| Compound | Symmetry | System | Theory | Result |
|---|---|---|---|---|
| TiMo3 | Cmmm, no. 65 | - | PBE | N(E) within ~0.2 eV of E_F 0.890 states/eV per atom; mean magnitude of the group velocity on the Fermi surface 4.422 10⁵ m/s |
| Ta4WN5 | P-6m2, no. 187 | - | PBEsol | N(E) within ~0.2 eV of E_F 0.245 states/eV per atom |
| CuInSe2 | R3m, no. 160 | uniaxially strained by +2% along [11-20], zero transverse strain | PBEsol | N(E) within ~0.2 eV of E_F 0.134 states/eV per atom; elastic strain energy 2.745 meV/atom; tension-positive uniaxial stress 1.808 GPa |
| Ag2CuSn | P21/m | - | PBE | N(E) within ~0.2 eV of E_F 0.248 states/eV per atom |
| HfNiGeSi | Pm, no. 6 | (001)-plane biaxial strain: -2.4% | PBEsol | N(E) within ~0.2 eV of E_F 0.531 states/eV per atom; average of the two in-plane principal stresses (tension taken as positive) -5.071 GPa |
| Mn3Zn2Ga | P4/mmm, no. 123 | - | PBE | N(E) within ~0.2 eV of E_F 0.675 states/eV per atom; spin polarization near the Fermi level -45.23 %; largest atomic spin magnetic moment 3.018 Bohr magnetons |
| WMoSi4 | C2/m, no. 12 | (001)-plane biaxial strain: -3% | PBEsol | N(E) within ~0.2 eV of E_F 0.096 states/eV per atom; elastic strain energy 43.01 meV/atom; average of the two in-plane principal stresses (tension taken as positive) -17.91 GPa |
| CuInO2 | P4mm, no. 99 | at p = 6 GPa | PBEsol | N(E) within ~0.2 eV of E_F 0.251 states/eV per atom; mean magnitude of the group velocity on the Fermi surface 6.367 10⁵ m/s |
| ZrNbMo2Si4 | Pmmm, no. 47 | - | PBE | N(E) within ~0.2 eV of E_F 0.567 states/eV per atom |
| CuSbCl2I2 | P3m1, no. 156 | - | PBEsol | N(E) within ~0.2 eV of E_F 0.604 states/eV per atom |
| InTaSe4 | P2/m | - | PBE | N(E) within ~0.2 eV of E_F 0.231 states/eV per atom |
| CuIn2Bi2 | I4mm, no. 107 | - | LDA | N(E) within ~0.2 eV of E_F 0.508 states/eV per atom |
| IrCo2Si6 | P-3m1 | at 5 GPa | PBEsol | N(E) within ~0.2 eV of E_F 0.326 states/eV per atom |
| HfZrTi2N4 | Pmmm | +0.8% biaxial strain in the (010) plane | PW91 | N(E) within ~0.2 eV of E_F 0.424 states/eV per atom |
| FeSe | P6_3mc, no. 186 | - | r2SCAN+rVV10 | N(E) within ~0.2 eV of E_F 0.901 states/eV per atom; mean magnitude of the group velocity on the Fermi surface 3.054 10⁵ m/s; spin polarization near the Fermi level -38.70 %; largest atomic spin magnetic moment 2.703 Bohr magnetons |
| YCd3 | Fm-3m, no. 225 | - | PBEsol | N(E) within ~0.2 eV of E_F 0.340 states/eV per atom; mean magnitude of the group velocity on the Fermi surface 8.217 10⁵ m/s |